First-principles data

tetragonal V2CrFe9 (space group P4/mmm, tetragonal) was studied in DFT-PBEsol (remark: doubtful: it relaxed to a cell whose proportions differ from the given one's by over 8%), where its magnetization M equals 0.59 μB per atom.
tetragonal Pu3Pb (space group P4mm, tetragonal) was studied in DFT-HSE06, where its magnetization M equals 0.00 μB per atom.
tetragonal MnS (space group P42/mnm, tetragonal) (at a pressure of 2.5 GPa) was studied in DFT-r2SCAN, where its magnetization M equals 0.00 μB per atom.
Within DFT-r2SCAN, trigonal SrRuFeO6 (space group P-31c, trigonal) (ε_biax = -3% in the (0001) plane) is found to have a magnetization M of 0.67 μB per atom.
Within optPBE-vdW, Mn3FeV2Al2 (space group Fmmm) (remark: doubtful) is found to have a magnetization M of 0.36 μB per atom.
Within DFT (LDA), alpha-Sr2VO4 (space group I4/mmm, tetragonal) is found to have a magnetization M of 0.12 μB per atom.
monoclinic V3Te4 (space group C2/m, monoclinic) (+3% shear deformation between [100] and [010]) was studied in DFT-r2SCAN, where its magnetization M equals 0.96 μB per atom.
tetragonal MnOs4Co2Pd (space group I4/mmm, tetragonal) was studied in HSEsol (remark: doubtful: it relaxed to a cell whose proportions differ from the given one's by over 8%), where its magnetization M equals 1.03 μB per atom.
Within DFT-PBEsol, tetragonal Rb2CrCl2Br2 (space group I4/mmm, tetragonal) (FM state) is found to have a magnetization M of 0.57 μB per atom.
cubic Fe (space group Fm-3m, cubic) (+1.2% shear deformation between [001] and [110]) was studied in PBEsol+SOC, where its magnetization M equals 0.41 μB per atom. When unstrained Fe (cubic) is measured, the saturation moment per atom is 2.22 μB (low temperature).
tetragonal FePdMg2N (space group P4/mmm, tetragonal) was studied in PBEsol+SOC, where its magnetization M equals 0.03 μB per atom.
monoclinic Mn2Fe2PtNi3 (space group C2/m, monoclinic) was studied in HSEsol, where its magnetization M equals 0.00 μB per atom.
Within DFT-PBEsol, tetragonal FePtPdCo (space group I-4m2, tetragonal) is found to have a magnetization M of 1.38 μB per atom.
trigonal TiNiCl6 (space group P-31m, trigonal) was studied in DFT-HSE06, where its magnetization M equals 0.25 μB per atom.
monoclinic Co2Ni3Pd3 (space group P2/m, monoclinic) (uniaxially strained by -1% along [010]) was studied in DFT-r2SCAN, where its magnetization M equals 0.89 μB per atom.
Within DFT-PBEsol, tetragonal In2VCl5Br (space group I4mm, tetragonal) is found to have a magnetization M of 0.11 μB per atom.
trigonal V2S3Se (space group P3m1, trigonal) was studied in DFT (LDA), where its magnetization M equals 0.14 μB per atom.
Within DFT-r2SCAN, tetragonal Sr2CoO3Cl (space group P4/nmm, tetragonal) (ferromagnetic (100) sheets with alternating magnetization) (remark: doubtful: the run may have ended in a false, metastable or unconverged electronic or spin state) is found to have a magnetization M of 0.00 μB per atom.
rhombohedral MnBO3 (space group R-3c, rhombohedral) was studied in TM, where its magnetization M equals 0.80 μB per atom.
Within DFT-HSE06, tetragonal BeAg2VSe4 (space group I-4, tetragonal) is found to have a magnetization M of 0.12 μB per atom.
W3MoCu2Co10 (space group P4/mmm) (at 2.5 GPa) was studied in DFT-r2SCAN (remark: doubtful: a reported test of magnetic order or of stability may not show what is said of it), where its magnetization M equals 0.31 μB per atom.
cubic CoBiO3 (space group Pm-3m, cubic) was studied in DFT-PBEsol, where its magnetization M equals 0.32 μB per atom.
Within DFT-r2SCAN, tetragonal TiMnRh2 (space group P4/mmm, tetragonal) (using the TiMnCo2 cell parameters) is found to have a magnetization M of 1.18 μB per atom.
tetragonal Sr4Hf3RuO12 (space group P4/mmm, tetragonal) (using the Ba4Hf3RuO12 cell parameters) was studied in DFT-HSE06, where its magnetization M equals 0.11 μB per atom.
Within mBEEF, PaAsSe (space group P4/nmm) (remark: doubtful) is found to have a magnetization M of 0.39 μB per atom.
Within DFT-PBEsol, PrCuO3 (space group R-3c) is found to have a magnetization M of 0.30 μB per atom.
Within DFT-r2SCAN, MnTe (space group P63/mmc) is found to have a magnetization M of 0.00 μB per atom.
Within DFT (LDA), orthorhombic MgNi2 (space group Pnma, orthorhombic) (using the MgPd2 cell parameters) is found to have a magnetization M of 0.00 μB per atom.
tetragonal Na2MnSiSe4 (space group P-4, tetragonal) was studied in optB88-vdW, where its magnetization M equals 0.00 μB per atom.
tetragonal Co2AuSn (space group P4/mmm, tetragonal) (ε_biax = -1% in the (100) plane) was studied in LDA (VWN), where its magnetization M equals 0.29 μB per atom.
triclinic MnGa2S2Se2 (space group P1, triclinic) was studied in MN15-L, where its magnetization M equals 0.71 μB per atom.
Within DFT-r2SCAN, KV2S2O (space group P4/mmm) is found to have a magnetization M of 0.00 μB per atom.